SbAs in #160 by r2SCAN+rVV10 => electron occupation of the 4p subshell per arsenic atom 3.4, centroid of the occupied As 4p PDOS (EF = 0) -3.75 eV
RbAsF6 in #148 by DFT (r2SCAN) => electron occupation of the 4p subshell per rubidium atom 6.0, centre of gravity of the occupied Rb 4p states with respect to the top of the valence band -5.85 eV, electron occupation of the 4s subshell per arsenic atom 0.6, centre of gravity of the occupied As 4s states with respect to the top of the valence band -8.24 eV, electron occupation of the 4p subshell per arsenic atom 0.9, centre of gravity of the occupied As 4p states with respect to the top of the valence band -4.37 eV
Ni2SrAs2 in #129 by DFT (r2SCAN) => electron occupation of the 3d subshell per nickel atom 8.9, centroid of the occupied Ni 3d PDOS (EF = 0) -1.89 eV, electron occupation of the 4s subshell per arsenic atom 1.7, centroid of the occupied As 4s PDOS (EF = 0) -11.50 eV, electron occupation of the 4p subshell per arsenic atom 4.0, centroid of the occupied As 4p PDOS (EF = 0) -3.80 eV
Ag12Ba in #139 by DFT (r2SCAN) => electron occupation of the 5p subshell per barium atom 6.0, centroid of the occupied Ba 5p PDOS (EF = 0) -13.91 eV, electron occupation of the 4d subshell per silver atom 9.9, centroid of the occupied Ag 4d PDOS (EF = 0) -4.76 eV
Mg(HF2)2 in Fddd by DFT (r2SCAN) => electron occupation of the 1s subshell per hydrogen atom 0.3, centre of gravity of the occupied H 1s states with respect to the top of the valence band -5.58 eV, electron occupation of the 2p subshell per fluorine atom 5.7, centre of gravity of the occupied F 2p states with respect to the top of the valence band -1.77 eV
Nb3ScMg4N8 in #166 by DFT (r2SCAN) => electron occupation of the 3d subshell per scandium atom 1.5, centroid of the occupied Sc 3d PDOS (EF = 0) -4.35 eV, electron occupation of the 4d subshell per niobium atom 3.1, centroid of the occupied Nb 4d PDOS (EF = 0) -4.88 eV, electron occupation of the 2p subshell per nitrogen atom 4.4, centroid of the occupied N 2p PDOS (EF = 0) -4.36 eV
TaCu3Te3S in #160 by r2SCAN+rVV10 => electron occupation of the 3d subshell per copper atom 9.7, centre of gravity of the occupied Cu 3d states with respect to the top of the valence band -2.65 eV, electron occupation of the 5d subshell per tantalum atom 4.1, centre of gravity of the occupied Ta 5d states with respect to the top of the valence band -3.15 eV, electron occupation of the 5s subshell per tellurium atom 1.8, centre of gravity of the occupied Te 5s states with respect to the top of the valence band -11.49 eV
CaLaPdSi3 in Fmmm by DFT (r2SCAN) => electron occupation of the 3p subshell per silicon atom 3.1, centroid of the occupied Si 3p PDOS (EF = 0) -2.99 eV
Ag5AuTe4 in C2/m by r2SCAN+rVV10 => electron occupation of the 5p subshell per tellurium atom 4.5, centroid of the occupied Te 5p PDOS (EF = 0) -2.84 eV
Y3Rh2PtIn3 in P-62m by DFT (r2SCAN) => electron occupation of the 5s subshell per indium atom 1.1, centroid of the occupied In 5s PDOS (EF = 0) -6.01 eV, electron occupation of the 5p subshell per indium atom 2.2, centroid of the occupied In 5p PDOS (EF = 0) -2.72 eV
SnSr2S3F2 in #62 by DFT (r2SCAN) => electron occupation of the 5s subshell per tin atom 1.2, centre of gravity of the occupied Sn 5s states with respect to the top of the valence band -7.89 eV, electron occupation of the 5p subshell per tin atom 1.8, centre of gravity of the occupied Sn 5p states with respect to the top of the valence band -4.64 eV, electron occupation of the 3p subshell per sulfur atom 4.9, centre of gravity of the occupied S 3p states with respect to the top of the valence band -1.44 eV
Bi4Au3Ce3 in #220 by r2SCAN+rVV10 => electron occupation of the 5d subshell per cerium atom 2.1, centre of gravity of the occupied Ce 5d states with respect to the top of the valence band -2.45 eV, electron occupation of the 4f subshell per cerium atom 1.2, centre of gravity of the occupied Ce 4f states with respect to the top of the valence band -0.24 eV, electron occupation of the 5d subshell per gold atom 9.6, centre of gravity of the occupied Au 5d states with respect to the top of the valence band -4.97 eV
adamite (Zn2AsO5H) by DFT (r2SCAN) => electron occupation of the 4p subshell per arsenic atom 1.2, centre of gravity of the occupied As 4p states with respect to the top of the valence band -5.18 eV, electron occupation of the 2p subshell per oxygen atom 5.1, centre of gravity of the occupied O 2p states with respect to the top of the valence band -3.17 eV
BiSn8 in #139 by DFT (r2SCAN) => electron occupation of the 5s subshell per tin atom 1.7, centroid of the occupied Sn 5s PDOS (EF = 0) -6.54 eV, electron occupation of the 5p subshell per tin atom 2.3, centroid of the occupied Sn 5p PDOS (EF = 0) -3.29 eV, electron occupation of the 6s subshell per bismuth atom 1.9, centroid of the occupied Bi 6s PDOS (EF = 0) -10.85 eV
CuNaRb4O2Se in #123 by r2SCAN+rVV10 => electron occupation of the 4p subshell per rubidium atom 6.0, centre of gravity of the occupied Rb 4p states with respect to the top of the valence band -11.43 eV, electron occupation of the 3d subshell per copper atom 9.5, centre of gravity of the occupied Cu 3d states with respect to the top of the valence band -1.88 eV, electron occupation of the 2p subshell per oxygen atom 5.3, centre of gravity of the occupied O 2p states with respect to the top of the valence band -2.21 eV
C14H15IO4S in #2 by r2SCAN+rVV10 => electron occupation of the 3p subshell per sulfur atom 2.8, centre of gravity of the occupied S 3p states with respect to the top of the valence band -4.96 eV, electron occupation of the 5p subshell per iodine atom 5.0, centre of gravity of the occupied I 5p states with respect to the top of the valence band -1.58 eV
Al3AuLa3Ge2 in #189 by DFT (r2SCAN) => electron occupation of the 5d subshell per lanthanum atom 2.2, centroid of the occupied La 5d PDOS (EF = 0) -2.45 eV, electron occupation of the 4f subshell per lanthanum atom 0.2, centroid of the occupied La 4f PDOS (EF = 0) -1.81 eV, electron occupation of the 5d subshell per gold atom 9.5, centroid of the occupied Au 5d PDOS (EF = 0) -5.73 eV
MgCa3Ba4 in #123 by DFT (r2SCAN) => electron occupation of the 5p subshell per barium atom 6.0, centroid of the occupied Ba 5p PDOS (EF = 0) -14.47 eV
PdSiSb in #14 by DFT (r2SCAN) => electron occupation of the 4d subshell per palladium atom 9.2, centroid of the occupied Pd 4d PDOS (EF = 0) -4.42 eV, electron occupation of the 3p subshell per silicon atom 2.6, centroid of the occupied Si 3p PDOS (EF = 0) -3.58 eV, electron occupation of the 5s subshell per antimony atom 1.7, centroid of the occupied Sb 5s PDOS (EF = 0) -9.45 eV
Bi3Pd4 in #139 by DFT (r2SCAN) => electron occupation of the 4d subshell per palladium atom 9.4, centroid of the occupied Pd 4d PDOS (EF = 0) -2.72 eV, electron occupation of the 6s subshell per bismuth atom 1.8, centroid of the occupied Bi 6s PDOS (EF = 0) -10.78 eV, electron occupation of the 6p subshell per bismuth atom 3.0, centroid of the occupied Bi 6p PDOS (EF = 0) -3.68 eV
PbMnS2O8 in #96 by r2SCAN+U => electron occupation of the 6s subshell per lead atom 2.0, centre of gravity of the occupied Pb 6s states with respect to the top of the valence band -5.31 eV, electron occupation of the 6p subshell per lead atom 0.8, centre of gravity of the occupied Pb 6p states with respect to the top of the valence band -4.77 eV, electron occupation of the 3d subshell per manganese atom 5.1, centre of gravity of the occupied Mn 3d states with respect to the top of the valence band -1.83 eV
ZnCrO5P in #15 by r2SCAN+U => electron occupation of the 3d subshell per zinc atom 9.9, centre of gravity of the occupied Zn 3d states with respect to the top of the valence band -5.78 eV, electron occupation of the 3d subshell per chromium atom 4.0, centre of gravity of the occupied Cr 3d states with respect to the top of the valence band -2.60 eV, electron occupation of the 3p subshell per phosphorus atom 1.1, centre of gravity of the occupied P 3p states with respect to the top of the valence band -6.95 eV
MoP4O12 in #2 by r2SCAN+U => electron occupation of the 4d subshell per molybdenum atom 3.6, centre of gravity of the occupied Mo 4d states with respect to the top of the valence band -3.89 eV, electron occupation of the 3p subshell per phosphorus atom 1.1, centre of gravity of the occupied P 3p states with respect to the top of the valence band -6.63 eV, electron occupation of the 2p subshell per oxygen atom 4.9, centre of gravity of the occupied O 2p states with respect to the top of the valence band -4.01 eV
YScTe2 in R-3m by r2SCAN+rVV10 => electron occupation of the 4d subshell per yttrium atom 2.3, electron occupation of the 3d subshell per scandium atom 2.0, centroid of the occupied Sc 3d PDOS (EF = 0) -2.72 eV, electron occupation of the 5s subshell per tellurium atom 1.6, centroid of the occupied Te 5s PDOS (EF = 0) -13.00 eV, electron occupation of the 5p subshell per tellurium atom 4.6